First-principles data

HSEsol predicts that the Sr4O3F2(010) surface (C2/m, monoclinic) (7.2 Å film) has an ionization energy of 4.3 eV.

r2SCAN gives the (100) surface of Mg2CdZnSe4 (I-42m) (8.9 Å film) an ionization energy of 6.1 eV.

EV93 gives the (010) surface of YNbO4 (P2/c) (5.4 Å film) an ionization energy of 6.5 eV.

HISS gives the MgBeSn2As4(100) surface (I-4, tetragonal) (8.7 Å film) an ionization energy of 5.0 eV.

rev-vdW-DF2 predicts that a sheet of SnBr2 (P-3m1) (2 layers) has an ionization energy of 6.6 eV.

HISS predicts that the BaLa2SnO6(001) surface (P21/c, monoclinic) (8.7 Å film) has an ionization energy of 5.1 eV.

HSE06 predicts that the NaO2Cl(010) surface (C2/c, monoclinic) (12.9 Å film) has an ionization energy of 5.4 eV.

r2SCAN predicts that the Cs2AuCdO(010) surface (P21/m, monoclinic) (4.9 Å film) has an ionization energy of 2.8 eV.

SG4 predicts that the (001) surface of Ge2Si (C2) (12.1 Å film, hydrogen-capped) has an ionization energy of 4.9 eV.

HSE06 gives a cadmium dopant on a zinc site in a sheet of ZnPS3 (1 in 6) an ionization energy of 7.0 eV.

r2SCAN predicts that the Sr2NH(10-10) surface (R-3m, rhombohedral) (5.4 Å film) has an ionization energy of 2.2 eV.

r2SCAN predicts that the ordered GaAs0.6Sb0.4(100) surface (I-4m2, tetragonal) (8.3 Å film) has an ionization energy of 4.8 eV.

MVS gives the orthorhombic LiInS2(100) surface (3.4 Å film) an ionization energy of 6.5 eV.

HSE12s+SOC predicts that the (11-20) surface of PbSnO3 (R-3) (5.5 Å film) has an ionization energy of 7.1 eV.

vdW-DF3-opt2 predicts that a sheet of TlOCl (Pmmn) (2 layers) has an ionization energy of 7.6 eV.

PBEsol predicts that the half-Heusler TiRhSb(110) surface (8.6 Å film) has an ionization energy of 4.3 eV.

r2SCAN+D3(BJ)-ATM predicts that a 2D sheet of InSb2S4F has an ionization energy of 6.2 eV.

r2SCAN predicts that the PdAgO2(100) surface (C2/m, monoclinic) (11.5 Å film) has an ionization energy of 4.3 eV.

r2SCAN gives the MgPb2SSe2(010) surface (Imm2, orthorhombic) (5.9 Å film) an ionization energy of 4.5 eV.

r2SCAN predicts that the Sr2CdTeO6(010) surface (C2/m, monoclinic) (11.5 Å film) has an ionization energy of 6.3 eV.

PBEsol gives the (010) surface of SrZn2F6 (C2/m) (4.0 Å film) an ionization energy of 7.8 eV.

r2SCAN gives a 2D sheet of PdTeI2 an ionization energy of 6.0 eV.

r2SCAN predicts that the CsNa2TaS4(100) surface (I-42m, tetragonal) (3.6 Å film) has an ionization energy of 5.8 eV.

PBEsol+D3 gives a sheet of GaSF (Pnnm) (1 layer) an ionization energy of 8.6 eV.